Computed values

With r2SCAN+rVV10, we obtain for Mn2GeTaSe6 [Pm] a volume of 23 A^3/atom.